Calculated properties

- O<sub>4</sub>SiTi in Cmmm, No. 65, at 10 GPa: r²SCAN longest Si bond length in the first coordination shell 1.793 Å, volume strain ε<sub>V</sub> -3.405 %